Computed values

[r²SCAN] Fe3Pd6Au [P2_1/m]: DOS(E_F) = 0.52 per eV per atom
[r2SCAN+rVV10] Sr2RhGa [R3m]: DOS(E_F) = 0.67 per eV per atom
[r²SCAN] V2CoRh6 [Fmmm]: DOS(E_F) = 0.70 per eV per atom
[r2SCAN+rVV10] AgInBi [Immm]: DOS(E_F) = 0.42 per eV per atom
[r²SCAN] Sr5Ge4 [C2/m]: DOS(E_F) = 0.27 per eV per atom
[r2SCAN+rVV10] PtIrS4 [C2/m]: DOS(E_F) = 0.35 per eV per atom
[r²SCAN] MnNiAs [F-43m]: DOS(E_F) = 0.29 per eV per atom
[r²SCAN] Sc3Fe [Immm]: DOS(E_F) = 0.81 per eV per atom
[r²SCAN] SrSc4In5 [P4/mmm]: DOS(E_F) = 0.63 per eV per atom
[r²SCAN] Nb2FeRu5B2 [P4/mbm]: DOS(E_F) = 0.43 per eV per atom
[r²SCAN] Na2LiMnAs2 [Ibam]: DOS(E_F) = 0.22 per eV per atom
[r²SCAN] Ti2MoSn [P4/mmm]: DOS(E_F) = 0.48 per eV per atom
[r²SCAN] Ca5ScIn6 [Immm]: DOS(E_F) = 0.45 per eV per atom
[r²SCAN] ZrTa5 [Cmmm]: DOS(E_F) = 1.46 per eV per atom
[r²SCAN] Hf2TiNbC4 [P2/m]: DOS(E_F) = 0.21 per eV per atom
[r²SCAN] Y3Pt2CuIn3 [P-62m]: DOS(E_F) = 0.57 per eV per atom
[r²SCAN] Ca2Ni2Ge3 [Cmcm]: DOS(E_F) = 0.44 per eV per atom
[r²SCAN] Ca2Pd2Au5In [P4/mbm]: DOS(E_F) = 0.29 per eV per atom
[r²SCAN] CaLaRh4 [F-43m]: DOS(E_F) = 0.72 per eV per atom
[r²SCAN] CmSiO4 [I4_1/amd]: DOS(E_F) = 0.40 per eV per atom
[r²SCAN] Ti5NbRh4 [P4/mmm]: DOS(E_F) = 0.95 per eV per atom
[r2SCAN+rVV10] B2 lead(II) telluride: DOS(E_F) = 0.58 per eV per atom
[r²SCAN] MgPdIn3 [P21/c]: DOS(E_F) = 0.39 per eV per atom
[r²SCAN] Sc8C2O [C2/m]: DOS(E_F) = 0.43 per eV per atom